Simulation summary

Ge2ON2 (P-62m); r2SCAN; theoretical density: 3.68 g cm⁻³; formation energy ΔE_cp relative to the most competing phases: 53 meV/atom; cohesive energy E_c: 4.64 eV atom⁻¹
tetragonal Ba8HfTi7O24 (#107); r2SCAN; theoretical density: 6.31 g cm⁻³; formation energy ΔE_cp relative to the most competing phases: 6 meV/atom; cohesive energy E_c: 6.52 eV atom⁻¹
orthorhombic KZnGa2P3 (#40); r2SCAN; theoretical density: 3.61 g cm⁻³; formation energy ΔE_cp relative to the most competing phases: 75 meV/atom; cohesive energy E_c: 3.07 eV atom⁻¹
tetragonal Cu5AgBe3B (#99); r2SCAN; theoretical density: 7.43 g cm⁻³; cohesive energy E_c: 3.87 eV atom⁻¹; density of states at the Fermi level: 0.25 per eV per atom
cubic In3Sn (#221); PBEsol; theoretical density: 7.45 g cm⁻³; formation energy ΔE_cp relative to the most competing phases: 11 meV/atom; density of states at the Fermi level: 0.49 per eV per atom
tetragonal Sc6RuN4 (#139); r2SCAN; theoretical density: 4.82 g cm⁻³; formation energy ΔE_cp relative to the most competing phases: -2 meV/atom; cohesive energy E_c: 6.24 eV atom⁻¹; density of states at the Fermi level: 0.30 per eV per atom
tetragonal BiCu2O4 (#88); r2SCAN+U; theoretical density: 8.18 g cm⁻³; formation energy ΔE_cp relative to the most competing phases: 20 meV/atom
orthorhombic Pd2Pt (#71); optB86b-vdW; theoretical density: 15.02 g cm⁻³; formation energy ΔE_cp relative to the most competing phases: 13 meV/atom; density of states at the Fermi level: 2.26 per eV per atom
orthorhombic Al2CO (#33); r2SCAN; theoretical density: 3.06 g cm⁻³; formation energy ΔE_cp relative to the most competing phases: 82 meV/atom; cohesive energy E_c: 5.84 eV atom⁻¹ [experimental value: Al2CO (wurtzite, P63mc): density 3.09 g/cm³ (X-ray density)]
orthorhombic NiB4O7 (#40); r2SCAN+U; theoretical density: 3.89 g cm⁻³; formation energy ΔE_cp relative to the most competing phases: 12 meV/atom
hexagonal Fe3GaSn2 (#191); r2SCAN; theoretical density: 7.66 g cm⁻³; formation energy ΔE_cp relative to the most competing phases: 86 meV/atom; cohesive energy E_c: 3.89 eV atom⁻¹; density of states at the Fermi level: 0.31 per eV per atom
monoclinic LiAgSe2 (#14); r2SCAN+rVV10; theoretical density: 5.50 g cm⁻³; formation energy ΔE_cp relative to the most competing phases: 108 meV/atom; cohesive energy E_c: 3.02 eV atom⁻¹
trigonal BaY6Si3B6O24F2 (#156); r2SCAN; theoretical density: 4.48 g cm⁻³; formation energy ΔE_cp relative to the most competing phases: -2 meV/atom; cohesive energy E_c: 6.88 eV atom⁻¹
rhombohedral Pd2Be (#166); r2SCAN; theoretical density: 9.58 g cm⁻³; formation energy ΔE_cp relative to the most competing phases: 132 meV/atom; cohesive energy E_c: 4.36 eV atom⁻¹; density of states at the Fermi level: 0.30 per eV per atom
cubic MgHf3N4 (#221); r2SCAN; theoretical density: 11.37 g cm⁻³; formation energy ΔE_cp relative to the most competing phases: -18 meV/atom; density of states at the Fermi level: 0.14 per eV per atom
rhombohedral Sc6IrO12 (#148); r2SCAN; theoretical density: 5.06 g cm⁻³; formation energy ΔE_cp relative to the most competing phases: 4 meV/atom; cohesive energy E_c: 6.63 eV atom⁻¹
cubic Mg6CBi2 (#225); r2SCAN; theoretical density: 5.16 g cm⁻³; cohesive energy E_c: 2.64 eV atom⁻¹; density of states at the Fermi level: 0.04 per eV per atom
orthorhombic NaTiPdAgBi2 (#24); r2SCAN; theoretical density: 8.42 g cm⁻³; formation energy ΔE_cp relative to the most competing phases: 106 meV/atom; cohesive energy E_c: 3.12 eV atom⁻¹
rhombohedral GeSe (#166); r2SCAN+rVV10; theoretical density: 5.27 g cm⁻³; cohesive energy E_c: 3.62 eV atom⁻¹; density of states at the Fermi level: 0.027 per eV per atom [experimental value: GeSe (Pnma): density 5.6 g/cm³, cohesive energy 642 kJ/mol (heats of formation)]
tetragonal BaBi3O4SeBr (#129); r2SCAN; theoretical density: 7.87 g cm⁻³; formation energy ΔE_cp relative to the most competing phases: 44 meV/atom; cohesive energy E_c: 3.94 eV atom⁻¹
orthorhombic ordered W0.5Mo0.5 (#65); r2SCAN; theoretical density: 14.72 g cm⁻³; formation energy ΔE_cp relative to the most competing phases: 7 meV/atom; cohesive energy E_c: 6.80 eV atom⁻¹; density of states at the Fermi level: 0.46 per eV per atom
tetragonal W2Ga4Ge (#127); r2SCAN+rVV10; theoretical density: 10.76 g cm⁻³; formation energy ΔE_cp relative to the most competing phases: 194 meV/atom; cohesive energy E_c: 4.57 eV atom⁻¹; density of states at the Fermi level: 0.38 per eV per atom
calcite-type VBO3; r2SCAN+U+rVV10; theoretical density: 4.08 g cm⁻³; formation energy ΔE_cp relative to the most competing phases: -44 meV/atom
orthorhombic CdAs (#61); r2SCAN+rVV10; theoretical density: 6.61 g cm⁻³; formation energy ΔE_cp relative to the most competing phases: -1 meV/atom; cohesive energy E_c: 2.34 eV atom⁻¹ [experimental value: density 6.63 g/cm³ (orthorhombic)]